Simulation summary

crystal & system & theory & remark & vertical transition level for charge +1 to 0 above the VBM of 4H-SiC [eV] & reorganisation energy released in charge state 0 after vertical charge transition from +1 [eV] & vertical transition level for charge 0 to +1 above the VBM of 4H-SiC [eV] & reorganisation energy released in charge state +1 after vertical charge transition from 0 [eV] & ΔQ (+1/0) [amu^½ Å] \\
\hline
a C vacancy near the interface of SiO2 on 4H-SiC(11-20) & 3.8 Å into the 4H-SiC from interface 2, at a site bonded to 4 Si & HSE06 & one site in one model; a metastable level; a nearby site is lower; a lower state of another sort isn't counted; includes a wider rearrangement of the stack; this method missed its lab check; includes rebonding & 2.27 & 1.34 & 0.18 & 0.75 & 11.3 \\